DFT results

Task: estimate the r2SCAN on HSE06 geometries result for the complex formed by Al at the Hf position and Zr at the Hf position (Al$_{\mathrm{Hf}}$–Zr$_{\mathrm{Hf}}$) in monoclinic HfO$_2$ (space group P2$_1$/c, #14) (charge 0, spin 1/2, about C1 symmetry, nucleus: Hf with 7 O at 2.04 to 2.29 Å, 2.29 Å from the atom with the most spin) (remark: a lower, rearranged state exists).
Answer: net spin on the atom (in its Voronoi cell) -0.011 electrons